Calculated properties

Q: What does GGA-PBEsol give for ordered CaSe0.25S0.75 (Pm-3m, cubic)?
A: The electron band mass is 0.39 m_e.

As measured, BaTiO3 (phase not stated) has an electron mass of 10 m_e (smallest effective mass, slightly oxygen-deficient).
Task: estimate the GGA-PBEsol result for rhombohedral barium titanate (R3m, rhombohedral).
Answer: electron band mass 0.91 m_e

Task: estimate the DFT-LDA result for YInN2 (P3m1, trigonal).
Answer: electron band mass 0.12 m_e

Experimentally, GaP (F-43m) has an electron mass of 0.25 m_e (n-type, cyclotron mass, B along [100], pulsed-field cyclotron resonance).
Q: What does GGA-PBE give for cubic gallium phosphide ((001) plane strained biaxially by -2.25%, remaining dimensions unchanged)?
A: The electron band mass is 0.32 m_e.

Q: What does non-SCC DFTB (tight binding) give for BN (boron nitride) (F-43m, cubic) ((001) plane strained biaxially by +2%, remaining dimensions unchanged)?
A: The electron band mass is 0.58 m_e.

Task: estimate the DFT-LDA result for rock salt barium selenide (at a pressure of 3 GPa).
Answer: electron band mass 0.36 m_e

Task: estimate the r2SCAN meta-GGA result for NaNSiO (R3m) (remark: doubtful: the gap is so narrow that the bands may be inverted).
Answer: electron band mass 0.18 m_e

In the lab, AlSb (F-43m) shows an electron mass of 0.39 m_e (zincblende).
Q: What does GGA-PBEsol give for AlSb (F-43m)?
A: The electron band mass is 0.31 m_e.

Experiment gives InP (F-43m) an electron mass of 0.077 m_e (zincblende, 300 K).
Task: estimate the r2SCAN meta-GGA result for zinc blende indium phosphide.
Answer: electron band mass 0.07 m_e

Q: What does revPBE give for HfSiC2 (P3m1, trigonal) ((0001) plane strained biaxially by +1.6%, remaining dimensions unchanged)?
A: The electron band mass is 0.38 m_e.

Q: What does GLLB-SC give for NaCl-type strontium sulfide (biaxially strained by +2.4% in the (001) plane) (remark: doubtful)?
A: The electron band mass is 0.46 m_e.

Q: What does GGA-PBE give for ordered CuI0.75Cl0.25 (P-43m, cubic)?
A: The electron band mass is 0.17 m_e.

Task: estimate the GGA-PBEsol result for GaAl2N3 (I4/mmm, tetragonal) (biaxially strained by -0.75% in the (100) plane).
Answer: electron band mass 0.46 m_e

Q: What does r²SCAN+rVV10 give for KF (potassium fluoride) (Fm-3m, cubic)?
A: The electron band mass is 0.54 m_e.

Q: What does DFT-LDA give for CaF2 (Fm-3m) (-2% biaxial strain in the (001) plane)?
A: The electron band mass is 0.55 m_e.

Q: What does GGA-PBEsol give for Sr2ZnN2 (I4/mmm, tetragonal) (constrained to the Ca2ZnN2 lattice) (remark: doubtful)?
A: The electron band mass is 0.79 m_e.

Task: estimate the r2SCAN meta-GGA result for BeZnS2 (P3m1, trigonal).
Answer: electron band mass 0.47 m_e

Experimentally, unstrained SiC (zincblende, F-43m) has an electron mass of 0.31 m_e.
Task: estimate the SCAN result for β-silicon carbide ((110) plane strained biaxially by +3%, remaining dimensions unchanged).
Answer: electron band mass 0.30 m_e

Q: What does r2SCAN meta-GGA give for ordered Ga0.5In0.5N (R-3m, rhombohedral) (constrained to the ScInN2 lattice)?
A: The electron band mass is 0.07 m_e.

Q: What does GGA-PBE give for TiSi2C3 (I-4m2) (remark: doubtful)?
A: The electron band mass is 0.31 m_e.

Q: What does GGA-PBE give for cubic lithium antimonide (uniaxially strained by +1.6% along [110])?
A: The electron band mass is 0.37 m_e.

Q: What does GGA-PBE give for ordered Mg0.25Zn0.75Te (I-42m, tetragonal)?
A: The electron band mass is 0.09 m_e.

Task: estimate the r2SCAN meta-GGA result for ordered Sn0.5Si0.5O2 (I-4, tetragonal) (constrained to the GeSiO4 lattice).
Answer: electron band mass 0.53 m_e

Q: What does r2SCAN meta-GGA give for α-GeTe (R3m) (+0.8% biaxial strain in the (0001) plane)?
A: The electron band mass is 0.20 m_e.